{"compound": "Cs2SrCaCl6", "space_group": "Fm-3m", "method": "HSE", "calculated band gap [eV]": 6.5}